DFT results

Si4 Ta1 Ti2 V1 (Pmmm) (+1.5% uniaxial strain along [010]) was studied in WC, where its electronic density of states near the Fermi level (within about 0.2 eV) equals 0.530 states/eV per atom.
α-FeSO4 (Cmcm) (-1.2% uniaxial strain along [100]) was studied in GGA-PBE, where its max. atomic spin moment ms equals 3.347 μB, its E_strain equals 0.466 meV/atom and its longitudinal stress in uniaxial tension (+) or compression (−) equals -1.205 GPa. As measured, unstrained FeSO4 (CrVO4 type, Cmcm) has an ordered moment of 4.1 μB (for Fe).
Al1 Co1 Cu2 (P-3m1) (-0.75% uniaxial strain along [0001]) was studied in GGA-PBE, where its magnetic moment per atom equals 0.00 Bohr magnetons per atom.
Within r²SCAN, a 2D slab of S8 Ti1 Zr3 (on the lattice of HfZr3S8) is found to have a computed smallest valence-to-conduction band gap at the same k-point of 1.192 eV.
CoBr2 (cobalt bromide) (P-3m1) was studied in rev-vdW-DF2, where its V/N equals 23.7 Å3/atom.
Hf1 Mo4 N5 (C2/m) was studied in GGA-PBE, where its electronic density of states near the Fermi level (within about 0.2 eV) equals 0.363 states/eV per atom.
Within PET-OMat-S (machine-learned potential), Ag3 Au1 Cu2 Sn2 (Amm2) (-2.25% biaxial strain in the (001) plane, other dimensions held) is found to have an E_strain of 10.59 meV/atom and a mean biaxial stress (tension positive) of -4.444 GPa.
Br2Cl3F3 (Cm) (-1.2% uniaxial strain along [010]) was studied in PBE+D3(BJ) (remark: doubtful), where its hole conductivity effective mass (directional harmonic mean) equals 3.541 m_0.
Within PBEsol+D3(BJ), Ca (calcium) (Fm-3m) (at 8 GPa) is found to have a c44 of 28.05 GPa.
Mo1 Si4 W1 (Cmme) (+2% biaxial strain in the (010) plane) was studied in GGA-PBEsol, where its unit-cell parameter a equals 4.617 Å, its lattice constant b equals 7.775 Å, its lattice parameter c equals 9.233 Å, its mass density equals 7.857 g cm⁻³, its nearest-neighbor distance averaged over all atoms equals 2.577 Å and its d_min(W–first shell) equals 2.605 Å.
Within TPSS, In3 Li5 O4 (Pm) (remark: doubtful: it includes the strain energy of another functional's geometry) is found to have a formation enthalpy of -1.24 eV per atom.
Co1 Ge1 Ti1 (P-62m) (-1.5% biaxial strain in the (0001) plane) was studied in GGA-PBE, where its V/N equals 13.6 Å3/atom.